Computed values

B3LYP-D4/C-PCM run on the aqueous cleavage of the In-N bond of [In(OH)3-NH2]⁻ (a cluster model of InN in an alkali) by water, 3 further explicit waters, in pure water, hydrolysis (remark: this method missed its lab check; the metal has fewer neighbors than in many solids, so may react far more easily than its film; the metal may hold too few waters; ωB97M-V's barriers on metals are below measured ones) finished: Gibbs energy rise at 25 °C (between the two points that set ωB97M-V's barrier) = 28.4 kJ/mol
B3LYP-D4/C-PCM run on Si–H bond cleavage in SiH(SiH3)2-H (Si cluster model) by H2O in aqueous solution, no further explicit waters, etchant at 1 mol/L, direct path with no adduct (remark: this method missed its lab check) finished: Gibbs energy rise at 25 °C (between the two points that set ωB97M-V's barrier) = 193.4 kJ/mol
B3LYP-D4/C-PCM run on Si-O hydrolysis step in acidic wet etching of SiO2 (modeled by the Si(OH)3-OSiH3 cluster) with aqueous H3O⁺, 1 further explicit water, etchant at 1 mol/L, associative path (remark: this method missed its lab check; with so few waters the separated reactants lie too high, so the etchant seems too reactive) finished: Gibbs energy rise at 25 °C (between the two points that set ωB97M-V's barrier) = 88.8 kJ/mol
B3LYP-D4/C-PCM run on aqueous cleavage of the Si-O bond of Si(OH)3-OB(OH)3⁻ (a cluster model of borosilicate glass) by water, 3 further explicit waters, in pure water, associative path (remark: this method missed its lab check) finished: Gibbs energy rise at 25 °C (between the two points that set ωB97M-V's barrier) = 119.2 kJ/mol